transition-state theory on r²SCAN+rVV10 predicts that one H2O molecule in SiOₓ glass (x = 1.75, simulated as Si₄₀O₇₀) (at the bottleneck of one simulation cell, within a ring of 8 Si and 7 O, centered 2.43 Å from the nearest atom of the unperturbed glass, shortest contact H···O 1.85 Å) (remark: not checked against measurements; the glass is a bond-switching model; uncertain by an order of magnitude or more; a real film may be far more permeable) has a log10 of that cell's dilute-gas permeability in mol/(m s Pa) at 200 °C of -15.5, a log10 of that cell's dilute-gas permeability in mol/(m s Pa) at 400 °C of -15.3 and a log10 of that cell's dilute-gas permeability in mol/(m s Pa) at 900 °C of -15.0.